Calculated properties

Formula	Symmetry	Method	Result
carbon	Fmmm	r²SCAN+rVV10	real part of the dielectric function at 633 nm 4.6; imaginary relative permittivity (2nk) at 633 nm 5.8
Ba2Pd6SiB	R-3m	r²SCAN	average interband ε₂ between 800 and 2500 nm 28